* orthorhombic K5TcO4Cl2 (Amm2, no. 38): r²SCAN effective mass of electrons 4.00 mₑ
* orthorhombic RbTaV2O8 (Pnma, no. 62): r²SCAN effective mass of electrons 2.80 mₑ
* MoSe4Cl (P-1): r²SCAN+rVV10 effective mass of electrons 0.71 mₑ
* C20H13NO2 (P21): r²SCAN+rVV10 effective mass of electrons 4.40 mₑ
* orthorhombic GaAlP2S8 (P222, no. 16): r²SCAN+rVV10 effective mass of electrons 2.60 mₑ
* RbKEu2As2 (P4mm): r²SCAN+rVV10 effective mass of electrons 0.80 mₑ
* CaCuGe2O6 (C2/c): r²SCAN effective mass of electrons 6.30 mₑ
* monoclinic C4H3BrClN3 (P21/c, no. 14): r²SCAN+rVV10 effective mass of electrons 3.80 mₑ